Computed values

Formula  Space group  Case  lab value  Theory  Remark  Result
GeSi2O6  C2  -1% uniaxial strain along [001]  -  rigid-ion Morse (force field)  -  lowest optical phonon frequency at Γ (imaginary shown as negative) 137.8 cm-1
NaAgO  F-43m  -1% biaxial strain in the (001) plane  -  PBEsol  -  lowest optical phonon frequency at Γ (imaginary shown as negative) 124.4 cm-1
BeGa2O4  P21/m  -  -  GFN1-xTB (tight binding)  -  lowest optical phonon frequency at Γ (imaginary shown as negative) 79.16 cm-1
LaYAl2O6  P4/mmm  +1.6% uniaxial strain along [001], other dimensions held  -  PBEsol  -  lowest optical phonon frequency at Γ (imaginary shown as negative) -170.8 cm-1
CdZrO3  R3c  -  -  vdW-DF2  -  lowest optical phonon frequency at Γ (imaginary shown as negative) 71.75 cm-1
SnGeSiN4  Pm  -  -  SevenNet-l3i5 (machine-learned potential)  -  lowest optical phonon frequency at Γ (imaginary shown as negative) 75.60 cm-1
ordered Ge0.25Si0.75C  Pmm2  -  -  GFN1-xTB (tight binding)  -  lowest optical phonon frequency at Γ (imaginary shown as negative) 188.9 cm-1
ScGa2N3  P3m1  on the lattice of ScIn2N3  -  PBEsol  -  lowest optical phonon frequency at Γ (imaginary shown as negative) 104.3 cm-1
ordered Sc0.5Al0.5N  P3m1  -  -  PBEsol  -  lowest optical phonon frequency at Γ (imaginary shown as negative) 114.0 cm-1
ZnCo2Ge  Fm-3m  on the lattice of FeCo2Ge  -  SevenNet-0 (machine-learned potential)  -  lowest optical phonon frequency at Γ (imaginary shown as negative) 154.9 cm-1
ordered Cd0.5Zn0.5O  R3m  -  -  PBE  -  lowest optical phonon frequency at Γ (imaginary shown as negative) 62.82 cm-1
ordered NiSe0.25Te0.75  P4mm  -  -  LDA  -  lowest optical phonon frequency at Γ (imaginary shown as negative) 36.47 cm-1
Al2O3  R-3  -1% uniaxial strain along [0001]  unstrained Al2O3 (phase not stated): electronic permittivity = 3.1 (square of refractive index), refractive index = 1.76 (mean index); unstrained Al2O3 (sapphire, R-3c): size of the birefringence = 0.008 (single crystal, at 1053 nm)  PBEsol  -  lowest optical phonon frequency at Γ (imaginary shown as negative) 279.9 cm-1; average high-frequency dielectric constant 3.166; long-wavelength index of refraction (isotropic average) 1.779; birefringence (ne − no) -0.045
B20 RuGe  -  -  -  PET-MAD-S 1.6 (machine-learned potential)  -  lowest optical phonon frequency at Γ (imaginary shown as negative) 102.1 cm-1
TiO2  P3221  on the lattice of GeO2  unstrained TiO2 (phase not stated): refractive index = 2.58; unstrained TiO2 (rutile, P42/mnm): electronic permittivity = 7.37 (weighted mean over directions), size of the birefringence = 0.287 (mean value)  PBEsol  -  lowest optical phonon frequency at Γ (imaginary shown as negative) 112.6 cm-1; average high-frequency dielectric constant 4.479; long-wavelength index of refraction (isotropic average) 2.116; birefringence (ne − no) 0.098
CuAu-ordered Ga0.5Al0.5As  -  +2% biaxial strain in the (001) plane, other dimensions held  -  PET-OMat-S (machine-learned potential)  -  lowest optical phonon frequency at Γ (imaginary shown as negative) 89.12 cm-1
rock-salt ScN  Fm-3m  -1% biaxial strain in the (001) plane  -  PBE  -  lowest optical phonon frequency at Γ (imaginary shown as negative) 262.1 cm-1
LaNbO4  P-4m2  on the lattice of YNbO4  -  PBE  -  lowest optical phonon frequency at Γ (imaginary shown as negative) -232.2 cm-1
FeB-type TiSi  Pnma  +3% uniaxial strain along [010]  -  PBE  -  lowest optical phonon frequency at Γ (imaginary shown as negative) 168.5 cm-1
cadmoselite (CdSe)  -  -  -  PBE  -  lowest optical phonon frequency at Γ (imaginary shown as negative) 29.89 cm-1
MoSSe  -  isolated sheet, +2% biaxial strain in its plane  -  PBEsol  -  lowest optical phonon frequency at Γ (imaginary shown as negative) 203.6 cm-1
WRe  Cmmm  +2% biaxial strain in the (100) plane, other dimensions held  -  r²SCAN  doubtful: differences from other cells or methods may come from unequal k-meshes, smearings or other settings  lowest optical phonon frequency at Γ (imaginary shown as negative) 85.47 cm-1
In3Al2P5  R3m  -  -  GFN1-xTB (tight binding)  -  lowest optical phonon frequency at Γ (imaginary shown as negative) 34.50 cm-1
LiAuS2  C2/c  -  -  SevenNet-0 (machine-learned potential)  -  lowest optical phonon frequency at Γ (imaginary shown as negative) 62.56 cm-1
cubic ZnTe  -  +3% biaxial strain in the (001) plane, other dimensions held  -  bond-order (force field)  -  lowest optical phonon frequency at Γ (imaginary shown as negative) 223.5 cm-1
D019 YAl3  P63/mmc  -3.6% biaxial strain in the (0001) plane, other dimensions held  -  r²SCAN  -  lowest optical phonon frequency at Γ (imaginary shown as negative) 147.1 cm-1
NaYO2  R-3m  -  -  PBE  -  lowest optical phonon frequency at Γ (imaginary shown as negative) 124.3 cm-1; average high-frequency dielectric constant 3.576; long-wavelength index of refraction (isotropic average) 1.891; birefringence (ne − no) -0.213
AlBNAs  R3m  -  -  PET-MAD-S 1.6 (machine-learned potential)  -  lowest optical phonon frequency at Γ (imaginary shown as negative) 70.24 cm-1
In2SeS  R3m  -  -  LDA  -  lowest optical phonon frequency at Γ (imaginary shown as negative) 43.76 cm-1
HfSSe  C2/m  +3.6% shear strain between [010] and [100]  -  r2SCAN+rVV10  -  lowest optical phonon frequency at Γ (imaginary shown as negative) 56.39 cm-1
ordered Cd0.5Zn0.5S  P-4m2  +2.25% biaxial strain in the (001) plane, other dimensions held  -  PBEsol  -  lowest optical phonon frequency at Γ (imaginary shown as negative) 73.56 cm-1
Pb3MgNb2O9  P-3m1  -  -  SevenNet-l3i5 (machine-learned potential)  -  lowest optical phonon frequency at Γ (imaginary shown as negative) -92.79 cm-1